Simulation summary

Compound  Space group  Case  Method  Result
Ta₂GaC  R3̄m  -  PET-MAD-S 1.6 (machine-learned potential)  G_Hill 64.71 GPa; Hill-averaged Young's modulus 172.3 GPa; ΔE relative to R3m 42.50 meV/atom; VRH Poisson's ratio 0.331; polycrystalline longitudinal sound velocity 4.440 km s⁻¹; v_t (polycrystal) 2.232 km s⁻¹
ordered Si₁.₅Ge₀.₅C  I4̄m2  +3% (100) biaxial strain  GFN1-xTB (tight binding)  theoretical E_gap 0.00 eV